First-principles data

1. YMnGa (P4/nmm): DFT-PBEsol frequency of the lowest Γ-point optical mode (negative values denote imaginary frequencies) 105.7 cm^-1
2. ScCu2InO4 (#12), ε_[001] = +3%, uniaxial: DFT-PBEsol frequency of the lowest Γ-point optical mode (negative values denote imaginary frequencies) 67.37 cm^-1
3. ilmenite-type zinc metastannate (#148), +3% biaxial strain in (0001), no Poisson relaxation: DFT-PBEsol frequency of the lowest Γ-point optical mode (negative values denote imaginary frequencies) 88.50 cm^-1
4. niobium diselenide (NbSe2), atomically thin sheet: DFT-PBE frequency of the lowest Γ-point optical mode (negative values denote imaginary frequencies) 124.6 cm^-1
5. Ta2Cu (#123): DFT-PBE frequency of the lowest Γ-point optical mode (negative values denote imaginary frequencies) 51.31 cm^-1
6. Li2S3 (Cmc21): PET-MAD-S 1.6 (machine-learned potential) frequency of the lowest Γ-point optical mode (negative values denote imaginary frequencies) 64.12 cm^-1
7. Ag2Se (Fm-3m), +2.4% biaxial strain in the (001) plane: PET-OMAD-S (machine-learned potential) frequency of the lowest Γ-point optical mode (negative values denote imaginary frequencies) 63.10 cm^-1
8. SnGe3Si2N8 (Pm): MACE-MPA-0 (machine-learned potential) frequency of the lowest Γ-point optical mode (negative values denote imaginary frequencies) 82.31 cm^-1
9. indium vanadate (InVO4) (#141): PET-OMAD-S (machine-learned potential) frequency of the lowest Γ-point optical mode (negative values denote imaginary frequencies) 40.46 cm^-1
10. Si2CGe (#122), -1% isotropic strain within the (001) plane: DFT (LDA) frequency of the lowest Γ-point optical mode (negative values denote imaginary frequencies) 154.7 cm^-1
11. HfNBr, sheet: DFT-PBEsol frequency of the lowest Γ-point optical mode (negative values denote imaginary frequencies) 47.92 cm^-1
12. Y2PbSnO6 (#155): optB88-vdW frequency of the lowest Γ-point optical mode (negative values denote imaginary frequencies) -172.0 cm^-1
13. HgZn2SeTe2 (#156): DFT-PBEsol frequency of the lowest Γ-point optical mode (negative values denote imaginary frequencies) 24.38 cm^-1
14. Ca3ZrTi2O9 (#123): rigid-ion Morse (force field) frequency of the lowest Γ-point optical mode (negative values denote imaginary frequencies) 30.30 cm^-1
15. GaBAsSb (R3m): DFT-PBEsol frequency of the lowest Γ-point optical mode (negative values denote imaginary frequencies) 33.04 cm^-1
16. osmium (Os) (#194), +2.25% biaxial strain in (0001), no Poisson relaxation: DFT (r2SCAN) frequency of the lowest Γ-point optical mode (negative values denote imaginary frequencies) 161.7 cm^-1
17. ordered BaSe0.5S0.5 (#123), +1.2% isotropic strain within the (001) plane: MACE-MPA-0+D3(BJ) (machine-learned potential) frequency of the lowest Γ-point optical mode (negative values denote imaginary frequencies) 57.33 cm^-1
18. ordered Cd0.5Zn0.5O (#156), -1% isotropic strain within the (0001) plane: DFT-PBE frequency of the lowest Γ-point optical mode (negative values denote imaginary frequencies) 64.32 cm^-1
19. ordered Hf0.5Zr0.5N (#123): BLYP frequency of the lowest Γ-point optical mode (negative values denote imaginary frequencies) 166.2 cm^-1
20. wurtzite gallium arsenide, ε_[11-20] = -0.75%, uniaxial: revPBE frequency of the lowest Γ-point optical mode (negative values denote imaginary frequencies) 60.63 cm^-1
21. Ru3Zr2N5 (#166): PET-OMat-S (machine-learned potential) frequency of the lowest Γ-point optical mode (negative values denote imaginary frequencies) -156.5 cm^-1
22. Ba2ZrTiO6 (#99): DFT (LDA) frequency of the lowest Γ-point optical mode (negative values denote imaginary frequencies) 91.11 cm^-1
23. barium calcium tungstate (Ba2CaWO6) (#87), +2.4% isotropic strain within the (110) plane: DFT-PBEsol frequency of the lowest Γ-point optical mode (negative values denote imaginary frequencies) 37.21 cm^-1, one-third of the trace of the high-frequency dielectric tensor 4.546, polarization-averaged long-wavelength refractive index 2.132
24. Ga2SeS (R3m): SevenNet-0+D3(BJ) (machine-learned potential) frequency of the lowest Γ-point optical mode (negative values denote imaginary frequencies) 45.30 cm^-1